Calculated properties

the transition state of the gas-phase oxidative addition Ir(acac)(cod) + H2O → IrH(acac)(cod)(OH), singlet path; acac: acetylacetonate, cod: 1,5-cyclooctadiene / ωB97X-D3(BJ) / O-H distance (breaking bond): 1.42 Å / O-H Mayer bond order (breaking bond): 0.34 / Ir-O distance (forming bond): 2.14 Å / Ir-O Mayer bond order (forming bond): 0.58 / Ir-H distance (forming bond): 1.62 Å / Ir-H Mayer bond order (forming bond): 0.59